compound	space group	case	functional	¹³C Fermi contact term a [MHz]	anisotropic ¹³C HFC A<sub>aniso</sub> (A∥ = A<sub>iso</sub> + 2A_aniso) [MHz]	Voronoi atomic spin population ρ [electrons]	s-orbital spin population in the atom's PAW sphere [electrons]	p contribution to the site's PAW-sphere spin magnetisation [electrons]
4H-SiC	P63mc	Ga on Si's site next to Si on C's site, 4H polytype, charge 0, spin 1/2, on the hexagonal site of Si and the quasi-cubic site of C, about Cs symmetry, nucleus: C with 4 Si at 1.86 to 1.89 Å, 6.19 Å from the atom with the most spin, mean of 2 alike	HSE06 hybrid DFT	6.45	3.16	0.027	0.002	0.017